Simulation summary

Crystal	Symmetry	Method	Enthalpy of formation [eV/atom]
Li₂PdPb	No. 216	r²SCAN	-0.47